First-principles data

1. BiOS2Te (space group P4/nmm, tetragonal), neutral V_{O} center, 40-atom supercell: r²SCAN density of states N(E) averaged over approximately EF ± 0.4 eV 0.179 states/eV per atom
2. Sc5SnTe5 (space group C2/m, monoclinic): WC density of states N(E) averaged over approximately EF ± 0.4 eV 0.324 states/eV per atom
3. Ge2Ta3 (space group P4/mbm, tetragonal): HSE06 density of states N(E) averaged over approximately EF ± 0.4 eV 0.403 states/eV per atom
4. VMo2TaS8 (space group P-6m2), neutral Ta-on-Mo antisite, 36-atom cell: r2SCAN+D3(BJ) density of states N(E) averaged over approximately EF ± 0.4 eV 0.283 states/eV per atom, spin polarization P close to the Fermi level -16.32 %, total magnetic moment per cell 5.16 Bohr magnetons, highest spin moment of any atom 1.093 Bohr magnetons
5. KLiHgF6 (space group P312): LDA (remark: doubtful: the average over energy may be far from the value at the Fermi level itself, and can even change the other way) density of states N(E) averaged over approximately EF ± 0.4 eV 0.609 states/eV per atom
6. Ta5Ti2 (space group I4/mmm, tetragonal), neutral V_{Ti} center, 35-atom supercell: r2SCAN+D3(BJ) density of states N(E) averaged over approximately EF ± 0.4 eV 1.169 states/eV per atom
7. Ti7WC6N2 (space group Pm), Hf substituting for Ti (site 1 of 7), 1 in 14: PBEsol density of states N(E) averaged over approximately EF ± 0.4 eV 0.307 states/eV per atom
8. Ge4SiSn (space group P1, triclinic): optPBE-vdW density of states N(E) averaged over approximately EF ± 0.4 eV 0.053 states/eV per atom
9. Ag2F5Zn (space group Cc, monoclinic), In_{Zn} center, 1-in-4 replacement: PBEsol (remark: doubtful: the average over energy may be far from the value at the Fermi level itself, and can even change the other way) density of states N(E) averaged over approximately EF ± 0.4 eV 0.469 states/eV per atom
10. Co7Ni3Pd4 (space group P3m1, trigonal): LDA density of states N(E) averaged over approximately EF ± 0.4 eV 1.180 states/eV per atom, spin polarization P close to the Fermi level -58.75 %, highest spin moment of any atom 1.851 Bohr magnetons
11. Al5HfIr (space group P4/mmm, tetragonal), Ti_{Hf} center, 1-in-4 replacement: HSE06 density of states N(E) averaged over approximately EF ± 0.4 eV 0.273 states/eV per atom
12. Co2La6Rh (space group P-31m, trigonal), Y_{La} center, 1-in-18 replacement: r2SCAN+rVV10+SOC density of states N(E) averaged over approximately EF ± 0.4 eV 0.880 states/eV per atom
13. CrSb3S8 (space group R-3m): LDA density of states N(E) averaged over approximately EF ± 0.4 eV 0.303 states/eV per atom, spin polarization P close to the Fermi level -10.18 %, highest spin moment of any atom 1.946 Bohr magnetons
14. MoZn3 (space group Pm-3m, cubic), neutral C_{i} center, 32-atom supercell: LDA density of states N(E) averaged over approximately EF ± 0.4 eV 0.399 states/eV per atom
15. PtRh2Y5 (space group Fmmm, orthorhombic): r2SCAN+rVV10 density of states N(E) averaged over approximately EF ± 0.4 eV 0.768 states/eV per atom
16. ordered Mg0.5Zn1.5Y (space group P-3m1, trigonal), Ti_{Y} center (site 3 of 3), 1-in-12 replacement: SOGGA density of states N(E) averaged over approximately EF ± 0.4 eV 0.542 states/eV per atom
17. Au2NbZn3 (space group P4/mmm, tetragonal), neutral V_{Zn} center (next to 8 Au and 4 Zn), 24-atom supercell: HSE06 density of states N(E) averaged over approximately EF ± 0.4 eV 0.360 states/eV per atom
18. AgGa2La8 (space group P-1, triclinic), neutral Ga_{i} center, 33-atom supercell: HSE06 (remark: doubtful: the average over energy may be far from the value at the Fermi level itself, and can even change the other way) density of states N(E) averaged over approximately EF ± 0.4 eV 0.780 states/eV per atom
19. L12 AlFe3 (space group Pm-3m, cubic): LDA density of states N(E) averaged over approximately EF ± 0.4 eV 0.988 states/eV per atom, spin polarization P close to the Fermi level -19.55 %, highest spin moment of any atom 2.000 Bohr magnetons [measured: AlFe3 (D03, Fm-3m): ordered moment = 1.46 μB (for Fe, Fe1 site)]
20. ordered TaW0.5Mo0.5C2 (space group P3m1, trigonal), Hf_{Ta} center (site 1 of 2), 1-in-8 replacement: HSEsol density of states N(E) averaged over approximately EF ± 0.4 eV 0.364 states/eV per atom
21. AuCa2Ga (space group Fm-3m, cubic), neutral He_{i} center, 32-atom supercell: N12 density of states N(E) averaged over approximately EF ± 0.4 eV 0.583 states/eV per atom
22. Zr12ON3 (space group P312): PBEsol density of states N(E) averaged over approximately EF ± 0.4 eV 0.794 states/eV per atom, mixing energy relative to Zr3O and Zr3N in the P-31c structure 0.996 meV/atom
23. KBa3Nb4O12 (space group P4/mmm), Cl substituting for O (site 3 of 3), 1 in 24: rev-vdW-DF2 density of states N(E) averaged over approximately EF ± 0.4 eV 0.251 states/eV per atom
24. HfMoN (space group P3m1, trigonal): SCAN density of states N(E) averaged over approximately EF ± 0.4 eV 0.350 states/eV per atom
25. AlAsGaN (space group Pmn2_1, orthorhombic): HSE06 density of states N(E) averaged over approximately EF ± 0.4 eV 0.028 states/eV per atom
26. PdSbZr (space group Pnma, orthorhombic): HISS density of states N(E) averaged over approximately EF ± 0.4 eV 0.346 states/eV per atom
27. Nb3Mo3SnGe (space group R3), neutral Ge-on-Sn antisite, 32-atom cell: r²SCAN density of states N(E) averaged over approximately EF ± 0.4 eV 0.435 states/eV per atom
28. InNi6V (space group P4/mmm, tetragonal): HISS (remark: doubtful: the average over energy may be far from the value at the Fermi level itself, and can even change the other way) density of states N(E) averaged over approximately EF ± 0.4 eV 0.246 states/eV per atom
29. La2N3Ru (space group Immm, orthorhombic), neutral V_{La} center, 30-atom supercell: PBEsol density of states N(E) averaged over approximately EF ± 0.4 eV 0.691 states/eV per atom
30. Rh2Pt3 (space group I4/mmm): PBEsol density of states N(E) averaged over approximately EF ± 0.4 eV 1.562 states/eV per atom
31. HfGa2-type Al2Ti: PBEsol density of states N(E) averaged over approximately EF ± 0.4 eV 0.456 states/eV per atom
32. L12 HfIr3: OFR2 (remark: doubtful) density of states N(E) averaged over approximately EF ± 0.4 eV 0.708 states/eV per atom